Calculated properties

We ran rev-vdW-DF2 on H adatom on Rh(111) precovered with 1.9 hexafluoroacetylacetonate per nm² (1.57 nm² cell, hfac: hexafluoroacetylacetonate) (remark: this method missed its lab check on clean surfaces; the clean surface's cell may differ in width) and found that its change in adsorption energy from the clean surface (positive if weaker) is 0.06 eV. We ran RPBE//rev-vdW-DF2 on adsorbed CH2OH on Ir(111) (cyclopentadienyl precoverage 1.9 nm⁻²) (1.61 nm² cell) (remark: the same calculation in rev-vdW-DF2 missed its lab check on clean surfaces; the layer has a lower arrangement that the search missed; the clean surface's cell may differ in width) and found that its change in adsorption energy from the clean surface (positive if weaker) is 0.25 eV. When adsorbed CH3 on Ru(0001) (cyclopentadienyl precoverage 1.9 nm⁻²) (1.59 nm² cell) is calculated with RPBE//rev-vdW-DF2 (remark: the same calculation in rev-vdW-DF2 missed its lab check on clean surfaces; the clean surface's cell may differ in width), the change in adsorption energy from the clean surface (positive if weaker) is 0.22 eV. When Al(CH3)3 adsorbed on Al-terminated θ-CuAl2(001) precovered with 3.8 (Cp) per nm² (1.83 nm² cell) is calculated with optB88-vdW//rev-vdW-DF2 (remark: the same calculation in rev-vdW-DF2 missed its lab check on clean surfaces; the surface itself rearranges; the search may have missed a lower arrangement of the layer; the clean surface's cell may differ in width; it binds differently on the clean surface), the change in adsorption energy from the clean surface (positive if weaker) is 0.05 eV. When the COOH adsorbate on molybdenum (321) with ethylbenzene preadsorbed at an areal density of 1.2 nm⁻² (1.67 nm² cell, PhEt: ethylbenzene) is calculated with optB88-vdW//rev-vdW-DF2 (remark: the same calculation in rev-vdW-DF2 missed its lab check on clean surfaces; the clean surface's cell may differ in width), the change in adsorption energy from the clean surface (positive if weaker) is -0.08 eV. When CCHCHCC on the Al-precovered (13.2 atoms nm⁻²), Al/Co-terminated CoAl(110) surface (0.91 nm² cell) is calculated with r2SCAN+rVV10//rev-vdW-DF2 (remark: the same calculation in rev-vdW-DF2 missed its lab check on clean surfaces; the clean surface was searched harder than the layer; the slab's lower magnetic state isn't used), the change in adsorption energy from the clean surface (positive if weaker) is 1.07 eV. We ran r2SCAN+rVV10//rev-vdW-DF2 on SiH3SiH2 adsorbed on Ru/Si-terminated CsCl-type RuSi(110) precovered with 14.4 Si per nm² (0.97 nm² cell) (remark: the same calculation in rev-vdW-DF2 missed its lab check on clean surfaces; the surface itself rearranges; a bond is so stretched that an adsorbate may be little more than its pieces; an adsorbed state may be short-lived; the clean surface was searched harder than the layer) and found that its change in adsorption energy from the clean surface (positive if weaker) is 2.14 eV. When Al(CH3)2* on RuAl(100) (Al-terminated) with 16.7 O per nm² pre-adsorbed (1.07 nm² cell) is calculated with RPBE//rev-vdW-DF2 (remark: the same calculation in rev-vdW-DF2 missed its lab check on clean surfaces; the surface itself rearranges; the layer rearranges into a lower form than its reference; an adsorbed state may be short-lived; it binds differently on the clean surface), the change in adsorption energy from the clean surface (positive if weaker) is -2.38 eV. When Si3H8* on TaSi2(10-12) (Si-terminated) with 7.9 Cl per nm² pre-adsorbed (1.53 nm² cell) is calculated with RPBE//rev-vdW-DF2 (remark: the same calculation in rev-vdW-DF2 missed its lab check on clean surfaces; the surface itself rearranges; the layer rearranges into a lower form than its reference; an adsorbed state may be short-lived; it may split as it lands; may include a further rebuilding of the surface; the clean surface was searched harder than the layer; it binds differently on the clean surface), the change in adsorption energy from the clean surface (positive if weaker) is 0.32 eV. We ran RPBE//rev-vdW-DF2 on SiH3Cl on CoSi2(111), Si-terminated, precovered with iPr-amd (1.3 nm⁻²) (1.49 nm² cell, iPr-amd: N,N'-diisopropylacetamidinate) (remark: the same calculation in rev-vdW-DF2 missed its lab check on clean surfaces; the clean surface's cell may differ in width) and found that its change in adsorption energy from the clean surface (positive if weaker) is 0.29 eV. We ran optB88-vdW//rev-vdW-DF2 on MoCl5 adsorbed on Si-terminated Mo3Si(110) precovered with 5.9 CH3 per nm² (1.35 nm² cell) (remark: the same calculation in rev-vdW-DF2 missed its lab check on clean surfaces; the layer rearranges into a higher form than its reference, and a lower one may exist; it may split as it lands) and found that its change in adsorption energy from the clean surface (positive if weaker) is 1.32 eV. When SiH3Cl adsorbed on the Si-terminated (10-12) face of NbSi2 after preadsorption of 7.8 CH3O species per nm² (1.53 nm² cell) is calculated with optB88-vdW//rev-vdW-DF2 (remark: the same calculation in rev-vdW-DF2 missed its lab check on clean surfaces; the surface itself rearranges; an adsorbed state may be short-lived; it may split as it lands; it binds differently on the clean surface), the change in adsorption energy from the clean surface (positive if weaker) is 0.51 eV. When RhCl3 on the Al/Rh-terminated (110) surface of RhAl at an initial H coverage of 11.9 atoms nm⁻² (surface cell area 1.01 nm²) is calculated with r2SCAN+rVV10//rev-vdW-DF2 (remark: the same calculation in rev-vdW-DF2 missed its lab check on clean surfaces; it may split as it lands; an adsorbed state may be short-lived), the change in adsorption energy from the clean surface (positive if weaker) is 0.26 eV. When AlH(CH3)2_ad on the Al3Sc(111) facet terminated by both Al and Sc and already bearing Cl adatoms at an areal density of 8.6 nm⁻² (1.16 nm² cell) is calculated with r2SCAN+rVV10//rev-vdW-DF2 (remark: the same calculation in rev-vdW-DF2 missed its lab check on clean surfaces; an adsorbed state may be short-lived; it binds differently on the clean surface), the change in adsorption energy from the clean surface (positive if weaker) is 0.39 eV. When SiH4 on dmap-precovered Ni/Si-terminated NiSi(111) (1.9 dmap/nm²) (1.54 nm² cell, dmap: 1-dimethylamino-2-propoxide) is calculated with r2SCAN+rVV10//rev-vdW-DF2 (remark: the same calculation in rev-vdW-DF2 missed its lab check on clean surfaces; an adsorbed state may be short-lived; the layer has a lower arrangement that the search missed; the clean surface's cell may differ in width; it binds differently on the clean surface), the change in adsorption energy from the clean surface (positive if weaker) is -0.20 eV. We ran optB88-vdW//rev-vdW-DF2 on the SiH3N(CH3)2 adsorbate on a C54-type TiSi2(111) slab with Si termination and 1.7 preadsorbed C6H6 per nm² (1.82 nm² cell) (remark: the same calculation in rev-vdW-DF2 missed its lab check on clean surfaces; an adsorbed state may be short-lived; the clean surface's cell may differ in width) and found that its change in adsorption energy from the clean surface (positive if weaker) is -0.08 eV. We ran optB88-vdW//rev-vdW-DF2 on CoCp2 adsorbed on Co/Si-terminated CoSi(100) precovered with 6.4 Cl per nm² (1.56 nm² cell) (remark: the same calculation in rev-vdW-DF2 missed its lab check on clean surfaces; includes a transfer of charge that depends on the cell, and is probably overstated; it binds differently on the clean surface) and found that its change in adsorption energy from the clean surface (positive if weaker) is -0.96 eV. When SiH2CH3 at Si-terminated WSi2(112) (tetragonal polymorph) precovered by 4.0 N(CH3)2 per nm² (1.24 nm² cell) is calculated with r2SCAN+rVV10//rev-vdW-DF2 (remark: the same calculation in rev-vdW-DF2 missed its lab check on clean surfaces; an adsorbed state may be short-lived), the change in adsorption energy from the clean surface (positive if weaker) is 0.53 eV.